Within r2SCAN, Pd$_{4}$Pt$_{2}$Ge$_{3}$ (Amm2) is found to have a compression modulus of 180 GPa. Within SevenNet-l3i5+D3(BJ) (machine-learned potential), MgCd$_{2}$Cl$_{6}$ (C2/m) is found to have a compression modulus of 21 GPa. TiMo$_{2}$SiC$_{4}$ (P3m1) was studied in PBEsol, where its compression modulus equals 210 GPa. WCu5PtNi (I4mm) was studied in EAM (force field) (remark: doubtful: it relaxed to a cell whose proportions differ from the given one's by over 8%), where its compression modulus equals 103 GPa. Ni$_{4}$MnFe$_{3}$ (I4/mmm) was studied in PET-OMat-S (machine-learned potential), where its compression modulus equals 132 GPa. Within PBEsol, V$_{2}$MoO$_{6}$ (P4$_{2}$/mnm) is found to have a compression modulus of 269 GPa. NaSr2O6I (Fm-3m) was studied in PBEsol, where its compression modulus equals 91 GPa. Fe$_{7}$Si (I4/mmm) was studied in PBEsol, where its compression modulus equals 213 GPa. Within PBEsol+D3, GaAl$_{3}$SbPAs$_{2}$ (Amm2) is found to have a compression modulus of 72 GPa. HgZn$_{4}$S$_{3}$Se$_{2}$ (Imm2) was studied in PET-MAD-S 1.6+D3(BJ) (machine-learned potential), where its compression modulus equals 68 GPa. Li2InGaS4 (I-4) was studied in SevenNet-0 (machine-learned potential), where its compression modulus equals 34 GPa. Within PBEsol, ZnSnO$_{3}$ (R32) is found to have a compression modulus of 171 GPa. Within PET-MAD-S 1.6+D3(BJ) (machine-learned potential), Ge$_{3}$SSe$_{5}$ (P31m) is found to have a compression modulus of 46 GPa. Pb6Se5S (P-62m) was studied in r2SCAN, where its compression modulus equals 51 GPa. Within PBEsol, Mg$_{2}$CdN$_{2}$ (I4/mmm) is found to have a compression modulus of 109 GPa. Within PBEsol, IrCoCuAl (F$\bar{4}$3m) is found to have a compression modulus of 215 GPa. ZrTi$_{2}$Te$_{6}$ (P$\bar{3}$1m) was studied in rev-vdW-DF2, where its compression modulus equals 34 GPa. LaYMg5Cd (P4/mmm) was studied in SevenNet-0 (machine-learned potential), where its compression modulus equals 42 GPa. Ba3Sr3La2In8 (I4/mmm) was studied in SevenNet-0 (machine-learned potential), where its compression modulus equals 28 GPa. Ca$_{6}$Pt$_{5}$Ag (Cmmm) was studied in PBEsol, where its compression modulus equals 74 GPa. Within PBEsol, NaAuC2 (P-6m2) is found to have a compression modulus of 41 GPa. Within HSE06, Cs$_{3}$Ag$_{3}$AsP (R3m) is found to have a compression modulus of 20 GPa. Y$_{6}$Zn$_{5}$Sn (Immm) was studied in PBEsol, where its compression modulus equals 68 GPa. B$_{12}$SbP (R3m) was studied in PBEsol, where its compression modulus equals 184 GPa. GaAl2P2As (I-4m2) was studied in GFN1-xTB (tight binding), where its compression modulus equals 68 GPa. Within HSE06, Cs2InBr5 (I4mm) is found to have a compression modulus of 8 GPa. Within MACE-MPA-0 (machine-learned potential), Cs$_{2}$Bi$_{2}$O$_{5}$ (P1) is found to have a compression modulus of 18 GPa. Y$_{3}$ZnGa$_{3}$Ge$_{2}$ (P$\bar{6}$2m) was studied in PBEsol, where its compression modulus equals 83 GPa. Within PET-OMat-S (machine-learned potential), MgZn$_{3}$Se$_{2}$Te$_{2}$ (Cmm2) is found to have a compression modulus of 45 GPa. Within PET-MAD-S 1.6 (machine-learned potential), Ba2Sr6Mg (Immm) is found to have a compression modulus of 14 GPa. Within MACE-MPA-0 (machine-learned potential), In5P2As2Sb (Cm) is found to have a compression modulus of 54 GPa. Within PET-OMat-S+D3(BJ) (machine-learned potential), Cs$_{4}$Na$_{2}$Li$_{2}$Te$_{3}$Se (Fmm2) is found to have a compression modulus of 18 GPa.